Computed values

| Compound | Symmetry | System | Theory | Remark | Result |
|---|---|---|---|---|---|
| reaction AlCpI2* → AlCpI* + I* on Al-terminated Al3Ti(110) | - | - | RPBE//rev-vdW-DF2 | no saddle was found on the path | E$_{max}$(proposed path) − E(adsorbed reactant) 0.00 eV; E$_{max}$ of the proposed path vs. gas-phase reactant -1.00 eV |
| 4H-SiC | P63mc | interstitial W, 4H polytype, neutral | HSE06 (partly with r²SCAN force constants) + T-matrix | not checked against measurements; from a small supercell, whose images affect the defect strongly | resonance frequency for phonon scattering 4.3 THz |
| anatase TiO2 with 1 Y for Ti and 1 Ta for Ti in 8 formula units | - | lowest arrangement found, stress-free, space group P1, the ideal anatase cell's axes a ≤ b, single domain at 0 K and fixed strain | r²SCAN+rVV10 with PBEsol's Born charges and ε∞ | this method missed its lab check; the cell is polar, so this may be a frozen ferroelectric's response | large-signal ε$_r$ (E ∥ a, ±1 MV/cm) 52.6; a-axis polarisation induced by a field of 1 MV/cm in the less polarisable sense 4.52 μC cm⁻²; stored energy density at 1 MV/cm along a (stiffer field polarity) 2.23 J/cm³; a-axis polarisation induced by a field of 1 MV/cm in the more polarisable sense 4.63 μC cm⁻²; a-axis stored energy density U at 1 MV/cm for the softer polarity 2.31 J/cm³ |
| In-Ga-Zn oxide (amorphous, 5:1:6 metal atomic ratio) | - | O atom (bonded to 1 In and 3 Zn; 3.59 Å from the defect) at an O vacancy holding one H (charge +1; as H on metal; the missing O was bonded to 1 In, 1 Ga and 1 Zn; nearest metals Ga at 1.8 Å, In at 2.0 Å, Zn at 2.8 Å, In at 3.4 Å and Zn at 3.7 Å) | r2SCAN | not checked against measurements; a learned potential made the glass; without the cell's charged background, about 0.2 eV higher per unit of positive charge; with the core hole its sign may differ | initial-state O 1s core-level shift (CLS) from the mean O binding energy in the defect-free film 0.10 eV; initial-state chemical shift of the O 1s XPS binding energy from the same atom's defect-free value 0.02 eV |
| c-indium(III) oxide | - | Au interstitial (Au$_{i}$) | r²SCAN with HSE06 band edges | a lower state may be missing; spin-orbit coupling matters here, and is left out; less sure for a partly filled d or f shell; the host's gap may be too narrow | (2+/+) level relative to the valence band maximum 0.98 eV; (2+/+) level's depth below the conduction band minimum 1.63 eV |
| polar orthorhombic (Pca21) ZrO2 with Y on 6.25% of the cation sites, compensating vacancies on 1.56% of the O sites and uncompensated vacancies on 1.56% of the O sites | - | stress-free, one quasi-random Zr30Y2O62 cell, single domain, axis 1 the long one and 3 along the polarization as counted from fluorite | PBEsol | not checked against measurements | elastic stiffness coefficient c11 (Voigt notation) 339 GPa; elastic stiffness coefficient c22 (Voigt notation) 355 GPa; elastic stiffness coefficient c33 (Voigt notation) 348 GPa; elastic stiffness coefficient c23 (Voigt notation) 123 GPa; elastic stiffness coefficient c13 (Voigt notation) 114 GPa; elastic stiffness coefficient c12 (Voigt notation) 142 GPa |
| clean monoclinic ZrO$_2$($\bar{1}$11) surface | - | Si atom (in C3H9Si; bonded to 3 C, and to O of the surface) of reacted SiMe3Cl (split into C3H9Si (on O) and Cl (on Zr)), coverage 0.75 per nm² | PBEsol ΔSCF on r²SCAN+rVV10 geometries | its lab check passed, but had no case like this; other products may be lower | Si 2p3/2 XPS binding energy referred to the vacuum level of the surface before adsorption and calibrated to a single measured peak 105.82 eV |
| NiAl (nickel monoaluminide) | No. 221 | vacancy-mediated In diffusion, on Al's site, paired with a vacancy of Al | r2SCAN | not checked against measurements | vacancy–solute binding energy, positive for attraction 0.42 eV |
| gas-phase reaction [PbCl2]2 → 2 PbCl2 | - | - | a collision-limit estimate on PBE0-D3(BJ) | not checked against measurements | upper limit of log10 k∞ (k∞ in s⁻¹) at 200 °C 4.4; upper limit of log10 k∞ (k∞ in s⁻¹) at 300 °C 6.8; upper limit of log10 k∞ (k∞ in s⁻¹) at 400 °C 8.6 |
| baddeleyite-type hafnia | - | Ni interstitial (Ni$_{i}$), charge +2 | PBEsol | - | on-site IFC of Ni (softest axis) 9.5 eV/Å²; on-site force constant of Ni along the intermediate principal axis 32.0 eV/Å²; on-site force constant of Ni along the stiffest direction 36.4 eV/Å² |
| isolated system of one neutral magnesium atom and one neutral bromine atom | - | lowest electronic state found, relative to the separate atoms | scalar-relativistic ωB97M-V | not checked against measurements | interaction energy at a separation of 2 Å -1.602 eV; interaction energy at a separation of 2.2 Å -2.437 eV |
| gas-phase reaction Mo(NMe2)4 → Mo(NMe2)3 + NMe2 | - | - | PBE0-D3(BJ) | not checked against measurements | enthalpy of bond dissociation at 298 K 272.7 kJ mol⁻¹; reaction entropy at 298 K and 1 bar 219 J/(mol K) |
| aqueous conversion of [Ce(OH)3(H2O)4]⁺ (pentagonal bipyramidal, singlet) to [Ce(OH)3(H2O)3]⁺ (octahedral, singlet) | - | balanced by liquid water | ωB97M-V/SMD//B3LYP-D4 with no outer waters | not checked against measurements | change in standard Gibbs free energy at 25 °C -1.3 kJ mol⁻¹ |
| In-Ga-O in the amorphous phase (In:Ga at. ratio 1:5) | - | Ga atom (with a share of the trapped electrons; neighbours O at 1.88, 1.97 and 2.02 Å; H at 1.71 Å; nearest metal In at 2.59 Å; 1.71 Å from the defect) at an O vacancy holding one H (charge -1; as H on metal; the missing O was bonded to 3 Ga; nearest metals Ga at 1.8 Å, Ga at 1.9 Å, Ga at 2.2 Å, Ga at 3.3 Å and Ga at 3.9 Å) | r2SCAN | a learned potential made the glass; metals trap two of the electrons, and in HSE06 such forms are almost never as stable as charge +1 | excess s-electron population in the atomic sphere over that of the same atom in the absence of the defect 0.05 |
| dissociation step *CH$_3$N(C)CH$_2$CN(CH)CH$_3$ → *CH$_3$N(C)CH$_2$CNCH$_3$ + *CH on the (111) facet of Ni | - | - | harmonic transition-state theory on r²SCAN+rVV10//rev-vdW-DF2 | the same calculation in rev-vdW-DF2 missed its lab check on barriers | base-10 logarithm of the forward reaction rate constant in s⁻¹ at 200 °C 7.1; base-10 logarithm of the forward reaction rate constant in s⁻¹ at 300 °C 8.1; base-10 logarithm of the forward reaction rate constant in s⁻¹ at 400 °C 8.7; log10(k$_{rev}$/s⁻¹) at 300 °C, per site at unit coverages 0.4 |
| Ru (ruthenium metal) | No. 194 | Y on Ru's site at the prismatic ⟨a⟩ edge dislocation, Burgers vector 1/3⟨11-20⟩, line along [0001], glide plane (1-100), one defect per 8.5 Å of line | RPBE on PBEsol geometries | the same calculation in r2SCAN missed its lab check in other metals | binding energy to the dislocation (positive = attractive) 3.39 eV |
| bare (10$\bar{1}$0) face of GaN | - | N atom (in C6H18HfN3; bonded to 2 C and Hf, and to Ga of the surface; one of 2 alike) of the adsorbed product of the step Hf(NMe2)4 → Hf(NMe2)3* + NMe2*, coverage 1.01 per nm² | r²SCAN ΔSCF on r²SCAN+rVV10 geometries | its lab check passed, but had no case like this; the product may have lower forms | N 1s XPS binding energy referred to the vacuum level of the surface before adsorption and calibrated to a single measured peak 403.98 eV; N 1s chemical shift referenced to the substrate's own N 1s line 2.19 eV; N 1s initial-state shift vs. the substrate line 1.36 eV; final-state (screening) contribution to the N 1s binding energy shift from the substrate line 0.83 eV |
| polar orthorhombic (Pca21) HfO2 with Y on 3.12% of the cation sites and Ta on 3.12% of the cation sites | - | stress-free, one quasi-random Hf30YTaO64 cell, uniform polarization reversal with the polar and spacer layers swapping roles | r²SCAN+rVV10 | another path to the same state is lower | average volume per cation in the transition-state structure 35.31 Å³; computed bandgap energy (at the transition state) 4.69 eV |
| free-standing 2H-WS$_2$ monolayer with Bi at the W site | - | - | HSE06 | not checked against measurements | formation energy when neutral (from solid Bi and bcc W) 6.95 eV |
| In-Ga-O in the amorphous phase (In:Ga at. ratio 3:1) | - | O atom (neighbours In at 2.09 Å (which has 6 O), In at 2.13 Å (5 O), In at 2.13 Å (5 O)), defect-free, quenched sample 1, rearranged to a lower form, 1 eV broadening, energy scale calibrated to ZnO's measured peak | r²SCAN with half a core hole | not checked against measurements; a learned potential made the glass | X-ray absorption cross-section σ at O K-edge peak 1 of 4 0.99 Mb; O K-edge absorption cross section at the 2nd of 4 peaks 1.07 Mb; O K-edge XANES intensity at the top of peak 3 of 4 (as a cross section) 0.50 Mb; σ$_{peak}$ (O K-edge, peak 4 of 4) 0.45 Mb |
| SiGe:Bi (F-43m, N_Bi = 2.2×10²⁰ cm⁻³, 0.926% of Si sites) | - | ordered alloy, periodic array of neutral dopants, at the undoped r2SCAN lattice, no spin-orbit coupling | r2SCAN | not checked against measurements | free electrons per dopant 1 |
| removal of one fluorine atom from an isolated SnOF molecule to leave SnO | - | - | PBE0-D3(BJ)//ωB97X-D3(BJ) | not checked against measurements | 0 K bond dissociation energy 3.08 eV |
| uncovered Pt(111) substrate | - | one impact of a neutral 14.3 eV Xe atom, incident at 45° from the normal, on a line that passes 0.44 Å from Pt at the top and 1.89 Å from Pt at the top, slab at 0 K | r²SCAN molecular dynamics | one trajectory, not a mean | end-of-run kinetic energy of the non-escaping atoms at t = 312 fs 2.28 eV; final ΔE$_{pot}$ (t = 312 fs) 2.66 eV; accumulated damping loss E$_{damp}$ to the surrounding solid at the last time step (t = 312 fs) 3.98 eV |
| aqueous conversion of [La(SO4)(H2O)7]⁺ (capped square antiprismatic, singlet, ligand bound by 2 sulfuryl O) to [La(SO4)(H2O)7]⁺ (square antiprismatic, singlet, ligand bound by 1 sulfuryl O) | - | ligand, in any protonation state: sulfate | PBE0-D3(BJ)/SMD//B3LYP-D4 with no outer waters | not checked against measurements | change in standard Gibbs free energy at 25 °C 3.6 kJ mol⁻¹ |
| the gas-phase ion-pair formation e⁻ + RuCpEt(CO) → RuCpEt⁻ + CO⁺ + e⁻ | - | - | ωB97M-V//ωB97X-D3(BJ) | not checked against measurements | 0 K thermochemical limit for the reaction 15.85 eV |
| Co (cobalt) | No. 194 | cleavage through a sheet of interstitial H in the (0001) plane, 19.12 H per nm² or 1 per primitive cell of the plane, neutral cell, cut between atomic planes 1.98 Å apart | PBEsol | - | change in relaxed ideal work of fracture per H atom (energy at the new surface minus that in the bulk, negative if embrittling) -0.55 eV; relaxed (W$_{sep}$ − W$_{sep}$,pure)/W$_{sep}$,pure -33.2 % |
| amorphous SiO$_2$ with 4.1 OH/nm² | - | reaction BuCCH → C6H10(HO)* (in which the surface's Si-O bond parts, with what it took from the surface in brackets; BuCCH = 1-hexyne), 1.45 nm² cell | r²SCAN+rVV10 | this method missed its lab check on barriers; one patch of a glass that a learned potential made; the slab has a lower form | activation energy E$_a$ referenced to the adsorbed state 2.42 eV; E$_{TS}$ relative to the separated reactants 1.46 eV |
| reaction Ta((CH3)3CN)(N(CH3)2)* → Ta((CH3)3CN)* + N(CH3)2* on N-terminated ε-TaN(10-11) | - | - | harmonic transition-state theory on r²SCAN+rVV10//rev-vdW-DF2 | the same calculation in rev-vdW-DF2 missed its lab check on barriers; only an estimate, as no saddle converged | base-10 logarithm of the forward reaction rate constant in s⁻¹ at 200 °C 6.4; base-10 logarithm of the forward reaction rate constant in s⁻¹ at 300 °C 7.6; base-10 logarithm of the forward reaction rate constant in s⁻¹ at 400 °C 8.4; log10(k$_{rev}$/s⁻¹) at 300 °C, per site at unit coverages 10.9 |
| substrate-free Hf$_{0.5}$Zr$_{0.5}$O$_2$ film with a thickness of 8 cation layers, cut parallel to the (101) plane of the polar Pca21 crystal | - | polar axis c, Hf and Zr in alternate planes, at -1.5% biaxial strain, with 1 × (OH⁻ added on the positive face and H⁺ added on the negative face) per 36 Å² cell | r²SCAN+rVV10 | not checked against measurements | average nearest-neighbour bond length in cation plane 7 starting from the polarisation's positive face 2.122 Å; average nearest-neighbour bond length in cation plane 8 starting from the polarisation's positive face 2.067 Å |
| MgCl$_2$ bulk phase | R-3m | etch reaction MgCl2(s) + NH3(g) → MgCl2(NH3)(g) | r²SCAN+rVV10 | - | net reaction energy per atom removed 1.39 eV |
| the gas-phase reaction PPhCl2 → PCl2 + Ph | - | - | a collision-limit estimate on ωB97M(2)//PBE0-D3(BJ) | not checked against measurements | upper limit of log10 k∞ (k∞ in s⁻¹) at 200 °C -18.5; upper limit of log10 k∞ (k∞ in s⁻¹) at 300 °C -11.9; upper limit of log10 k∞ (k∞ in s⁻¹) at 400 °C -7.2 |
| fluorinated α-Al2O3(0001), with 15.3 F per nm² | - | reaction Al* + F* + C2H6(g) → Al(C2H5)* + HF(g) at a top Al atom (originally bonded to 3 O and 3 F), 1.37 nm² cell | rev-vdW-DF2//r²SCAN+rVV10 | not checked against measurements | reaction energy of ligand uptake 3.11 eV |